AlIn$_{3}$AsSb$_{3}$ (P3m1), on the lattice of Ga3AlAsSb3 by DFT-PBEsol (remark: without LO-TO splitting) => highest optical phonon frequency at Γ 361 cm^-1
BaFr$_{2}$Cl$_{4}$ (I4/mmm) by DFT (r2SCAN) (remark: without LO-TO splitting) => highest optical phonon frequency at Γ 228 cm^-1